Calculated properties

1. WC-type hafnium nitride: SevenNet-0 (machine-learned potential) formation energy -1.5 eV/atom [experiment: HfN (NaCl type, Fm-3m): formation enthalpy -369.4 kJ/mol]
2. HfZrGe₂O₈ in #12: MACE-MPA-0 (machine-learned potential) formation energy -2.6 eV/atom